DFT results

ScO (space group P6₃/m, no. 176) by r2SCAN meta-GGA → R at λ = 450 nm 24 %, R at λ = 550 nm 29 %, R at λ = 633 nm 32 %, R at λ = 650 nm 34 %
GaV2Te4 (space group C2/m) by r2SCAN+rVV10 → largest sphere-integrated spin magnetisation 2.05 Bohr magnetons